DFT results

wurtzite GaN (P63mc), Li on Ga's site next to Sc on Ga's site, net spin 3 μB at charge +1 and 2 μB at charge 0
functional: HSE06 hybrid DFT
remark: the same atoms are lower as another defect; the spin is unsure; such energies were too low in their lab check
vertical emission energy if radiative (electron capture at charge +1): 2.55 eV
vertical photoionization energy (hole release from charge +1): 0.66 eV